DFT results

isolated neutral Ba–W diatomic system, lowest electronic state found, spin-unrestricted by scalar-relativistic r²SCAN (remark: spin-contaminated, so the true ground state's may differ) -> number of excess majority-spin electrons at a distance of 0.7 Å 2, number of excess majority-spin electrons at a distance of 1.5 Å 0.00, number of excess majority-spin electrons at a distance of 1.6 Å 0.00, number of excess majority-spin electrons at a distance of 1.8 Å 0.00, number of excess majority-spin electrons at a distance of 2 Å 0.00, number of excess majority-spin electrons at a distance of 2.6 Å 4
isolated neutral Ni–As diatomic system, lowest electronic state found, spin-unrestricted by scalar-relativistic MP2 (remark: unlike r2SCAN's) -> number of excess majority-spin electrons at a distance of 1.3 Å 1
isolated neutral S–Sn diatomic system, lowest electronic state found, spin-unrestricted by scalar-relativistic Hartree-Fock (remark: unlike r2SCAN's) -> number of excess majority-spin electrons at a distance of 0.4 Å 4
isolated neutral Sb–Ba diatomic system, lowest electronic state found, spin-unrestricted by scalar-relativistic r²SCAN -> number of excess majority-spin electrons at a distance of 1.5 Å 1, number of excess majority-spin electrons at a distance of 1.6 Å 1, number of excess majority-spin electrons at a distance of 1.8 Å 1, number of excess majority-spin electrons at a distance of 2 Å 1, number of excess majority-spin electrons at a distance of 2.2 Å 1, number of excess majority-spin electrons at a distance of 2.4 Å 1
isolated neutral Li–Nb diatomic system, lowest electronic state found, spin-unrestricted by scalar-relativistic LDA (remark: unlike r2SCAN's) -> number of excess majority-spin electrons at a distance of 0.125 Å 2, number of excess majority-spin electrons at a distance of 0.15 Å 2, number of excess majority-spin electrons at a distance of 0.2 Å 2, number of excess majority-spin electrons at a distance of 0.25 Å 2, number of excess majority-spin electrons at a distance of 0.45 Å 0.00, number of excess majority-spin electrons at a distance of 0.5 Å 0.00
isolated neutral Mg–Sn diatomic system, lowest electronic state found, spin-unrestricted by scalar-relativistic MP2 (remark: unlike r2SCAN's) -> number of excess majority-spin electrons at a distance of 0.9 Å 0.00
an isolated pair of neutral Ni and Hg atoms, lowest electronic state found, spin-unrestricted by scalar-relativistic r²SCAN -> number of excess majority-spin electrons at a distance of 1.4 Å 0.00, number of excess majority-spin electrons at a distance of 1.5 Å 0.00, number of excess majority-spin electrons at a distance of 1.6 Å 0.00, number of excess majority-spin electrons at a distance of 2 Å 2, number of excess majority-spin electrons at a distance of 2.2 Å 2, number of excess majority-spin electrons at a distance of 2.4 Å 2
isolated neutral Mn–W diatomic system, lowest electronic state found, spin-unrestricted by scalar-relativistic Hartree-Fock (remark: unlike r2SCAN's) -> number of excess majority-spin electrons at a distance of 0.4 Å 5, number of excess majority-spin electrons at a distance of 0.7 Å 1
an isolated pair of neutral Mn and Zn atoms, lowest electronic state found, spin-unrestricted by scalar-relativistic ωB97M-V (remark: unlike r2SCAN's) -> number of excess majority-spin electrons at a distance of 0.6 Å 1, number of excess majority-spin electrons at a distance of 0.7 Å 1, number of excess majority-spin electrons at a distance of 1.5 Å 5
isolated neutral Sr–W diatomic system, lowest electronic state found, spin-unrestricted by scalar-relativistic LDA (remark: unlike r2SCAN's) -> number of excess majority-spin electrons at a distance of 1.5 Å 2, number of excess majority-spin electrons at a distance of 1.6 Å 2, number of excess majority-spin electrons at a distance of 1.8 Å 2, number of excess majority-spin electrons at a distance of 2 Å 2
isolated neutral Ir–Tl diatomic system, lowest electronic state found, spin-unrestricted by scalar-relativistic r²SCAN -> number of excess majority-spin electrons at a distance of 1.1 Å 0.00, number of excess majority-spin electrons at a distance of 1.2 Å 0.00, number of excess majority-spin electrons at a distance of 1.3 Å 0.00, number of excess majority-spin electrons at a distance of 1.4 Å 0.00, number of excess majority-spin electrons at a distance of 1.5 Å 0.00, number of excess majority-spin electrons at a distance of 1.6 Å 0.00
isolated neutral N–Br diatomic system, lowest electronic state found, spin-unrestricted by scalar-relativistic ωB97M-V (remark: unlike r2SCAN's) -> number of excess majority-spin electrons at a distance of 0.15 Å 0.00, number of excess majority-spin electrons at a distance of 0.4 Å 2, number of excess majority-spin electrons at a distance of 0.6 Å 0.00